First-principles data

Mg4Sn2SiGeN8 (P1) was studied in PBE (remark: doubtful: it includes the strain energy of another functional's geometry), where its formation energy referenced to the Pc phases of Mg$_{2}$SnSiN$_{4}$ and Mg$_{2}$SnGeN$_{4}$ equals 1.020 meV per atom.